{"formula": "ThNi2(10-11)/copper(100) stack, fit 3", "xc": "r2SCAN+rVV10", "work per unit area to separate the interface into two free surfaces [J/m^2]": 3.16, "shortest interatomic distance across the interface [angstrom]": 2.37, "contact potential difference [eV]": -1.26}
{"formula": "P63/mmc Mg(0001) on Fd-3m LaRu2(111)", "xc": "r2SCAN+rVV10", "work per unit area to separate the interface into two free surfaces [J/m^2]": 1.50, "shortest interatomic distance across the interface [angstrom]": 2.93, "contact potential difference [eV]": 1.05}
{"formula": "bismuth(0001) bonded to quartz-structured silica(0001)", "xc": "r2SCAN+rVV10", "remark": "this method failed a lab check: a work of adhesion's change between two substrates", "reversible work per unit area to separate the interface into two free surfaces [J/m^2]": 0.200, "work of adhesion (lesser of the work of separation and twice the metal surface energy) [J/m^2]": 0.196}
{"formula": "barium fluoride (110)/zinc gallate (110) stack", "xc": "r2SCAN+rVV10", "work per unit area to separate the interface into two free surfaces [J/m^2]": 0.931, "shortest interatomic distance across the interface [angstrom]": 1.98, "interface dipole [eV]": -2.11}
{"formula": "Ti3Se4(10-10)/ZrGeTe4(010) stack", "xc": "r2SCAN+rVV10", "remark": "this method failed a lab check: work of separation", "work per unit area to separate the interface into two free surfaces [J/m^2]": 0.830}
{"formula": "NbIr3(100)/TmAu(100) stack", "xc": "r2SCAN+rVV10", "work per unit area to separate the interface into two free surfaces [J/m^2]": 4.75, "shortest interatomic distance across the interface [angstrom]": 2.49, "contact potential difference [eV]": 1.39}
{"formula": "Fm-3m BaSe(100) on R-3m RbSmO2(10-14)", "xc": "r2SCAN+rVV10", "work per unit area to separate the interface into two free surfaces [J/m^2]": 0.464, "shortest interatomic distance across the interface [angstrom]": 2.60, "interface dipole [eV]": 0.804}
{"formula": "vanadium(110) bonded to lithium fluoride (001)", "xc": "r2SCAN+rVV10", "remark": "this method failed a lab check: a work of adhesion's change between two substrates", "reversible work per unit area to separate the interface into two free surfaces [J/m^2]": 0.330, "work of adhesion (lesser of the work of separation and twice the metal surface energy) [J/m^2]": 0.329, "equilibrium wetting angle θ_eq [degrees]": 153}
{"formula": "Ag5SbS4(010)/Bi2Te2Se(0001) stack, fit 2", "xc": "r2SCAN+rVV10", "work per unit area to separate the interface into two free surfaces [J/m^2]": 0.236, "shortest interatomic distance across the interface [angstrom]": 3.40, "interface dipole [eV]": 0.196}
{"formula": "iron(II,III) oxide (100)/palladium(100) stack", "xc": "r2SCAN+rVV10", "work per unit area to separate the interface into two free surfaces [J/m^2]": 2.22, "shortest interatomic distance across the interface [angstrom]": 2.42, "contact potential difference [eV]": -1.27}
{"formula": "platinum diarsenide (110)/beryllium sulfide (110) stack", "xc": "r2SCAN+rVV10", "work per unit area to separate the interface into two free surfaces [J/m^2]": 0.681, "shortest interatomic distance across the interface [angstrom]": 2.24, "interface dipole [eV]": -0.129}
{"formula": "Fm-3m VN(100) on I4/mmm In(101)", "xc": "r2SCAN+rVV10", "work per unit area to separate the interface into two free surfaces [J/m^2]": 0.874, "shortest interatomic distance across the interface [angstrom]": 2.92, "contact potential difference [eV]": -0.249}
{"formula": "cesium zirconium chloride (111)/hexagonal molybdenum ditelluride (0001) stack", "xc": "r2SCAN+rVV10", "work per unit area to separate the interface into two free surfaces [J/m^2]": 0.281, "shortest interatomic distance across the interface [angstrom]": 3.96, "interface dipole [eV]": -0.256}
{"formula": "calcium molybdate (001)/zinc diphosphide (001) stack", "xc": "r2SCAN+rVV10", "work per unit area to separate the interface into two free surfaces [J/m^2]": 0.616, "shortest interatomic distance across the interface [angstrom]": 2.11, "interface dipole [eV]": -0.525}
{"formula": "lanthanum oxysulfide (0001)/indium phosphide (111)B stack", "xc": "r2SCAN+rVV10", "work per unit area to separate the interface into two free surfaces [J/m^2]": 1.09, "shortest interatomic distance across the interface [angstrom]": 1.67, "interface dipole [eV]": -2.45}
{"formula": "RbErS2(10-14)/germanium(110) stack", "xc": "r2SCAN+rVV10", "work per unit area to separate the interface into two free surfaces [J/m^2]": 0.618, "shortest interatomic distance across the interface [angstrom]": 2.43, "interface dipole [eV]": -1.82}
{"formula": "strontium pyroniobate (010)/silicon(100) stack, fit 4", "xc": "r2SCAN+rVV10", "work per unit area to separate the interface into two free surfaces [J/m^2]": 1.10, "shortest interatomic distance across the interface [angstrom]": 1.68, "interface dipole [eV]": -1.18}
{"formula": "barium peroxide (001)/lithium fluoride (100) stack", "xc": "r2SCAN+rVV10", "work per unit area to separate the interface into two free surfaces [J/m^2]": 0.347, "shortest interatomic distance across the interface [angstrom]": 2.42, "interface dipole [eV]": 0.0406}
{"formula": "zirconium disulfide (0001)/hexagonal boron nitride (0001) stack, fit 2", "xc": "r2SCAN+rVV10", "work per unit area to separate the interface into two free surfaces [J/m^2]": 0.299, "shortest interatomic distance across the interface [angstrom]": 3.34, "interface dipole [eV]": 0.259}
{"formula": "platinum(100)/LaMg3(100) stack", "xc": "r2SCAN+rVV10", "work per unit area to separate the interface into two free surfaces [J/m^2]": 4.30, "shortest interatomic distance across the interface [angstrom]": 2.50, "contact potential difference [eV]": 2.45}
{"formula": "tin selenide (010) (Cmcm)/barium zirconate (100) stack", "xc": "r2SCAN+rVV10", "work per unit area to separate the interface into two free surfaces [J/m^2]": 0.907, "shortest interatomic distance across the interface [angstrom]": 2.91, "interface dipole [eV]": 0.364}
{"formula": "gallium phosphide (100)/t-ZrO2(100) stack", "xc": "r2SCAN+rVV10", "work per unit area to separate the interface into two free surfaces [J/m^2]": 1.44, "shortest interatomic distance across the interface [angstrom]": 1.89, "interface dipole [eV]": 1.49}
{"formula": "P-4m2 Ga2AsP(112) [zincblende (110)] on R-3c LaAlO3(10-14)", "xc": "r2SCAN+rVV10", "work per unit area to separate the interface into two free surfaces [J/m^2]": 1.50, "shortest interatomic distance across the interface [angstrom]": 1.95, "interface dipole [eV]": 1.63}
{"formula": "scandium monoselenide (100)/Bi2GeO5(100) stack", "xc": "r2SCAN+rVV10", "remark": "this method failed a lab check: work of separation", "work per unit area to separate the interface into two free surfaces [J/m^2]": 2.33}